First-principles data

When Al on Si's site next to interstitial C in diamond cubic Si [Fd-3m] (net spin 1 μB at charge 0 and 0 μB at charge -1, in a metastable form at charge 0) is calculated with DD-r2SCAN (remark: such values missed their lab check), the FWHM at 0 K of the luminescence from electron capture by a centre of charge 0 is 0.13 eV and the emission FWHM at 0 K for hole capture in charge state -1 is 0.13 eV.
When a Co substitutional on Si (Co_Si) in β-SiC (total magnetic moment 0 μB for q = +1 and 1 μB for q = 0) is calculated with HISS (remark: such values missed their lab check), the FWHM at 0 K of the luminescence from electron capture by a centre of charge +1 is 0.37 eV and the emission FWHM at 0 K for hole capture in charge state 0 is 0.35 eV.
When the Mn-vacancy pair (Mn_Ga–V_N) in wurtzite GaN [P63mc, #186] (total magnetic moment 5 μB for q = 0 and 4 μB for q = -1) is calculated with DD-r2SCAN (remark: such values missed their lab check), the emission FWHM at 0 K for hole capture in charge state -1 is 0.40 eV.
We ran r2SCAN on Ga on Al's site next to a vacancy of Al in wurtzite AlN [P63mc] (net spin 3 μB at charge 0 and 2 μB at charge -1) (remark: such values missed their lab check) and found that its FWHM at 0 K of the luminescence from electron capture by a centre of charge 0 is 0.41 eV and its emission FWHM at 0 K for hole capture in charge state -1 is 0.47 eV.
When the Ti-N pair (Ti_Hf–N_i) in monoclinic HfO2 [P21/c, #14] (net spin moment: 0 μB for charge -1, 1 μB for charge -2, metastable defect configuration for charge -1) is calculated with DD-r2SCAN (remark: one charge is never the lowest (negative U); the host also self-traps holes; such values missed their lab check), the emission FWHM at 0 K for hole capture in charge state -2 is 0.54 eV.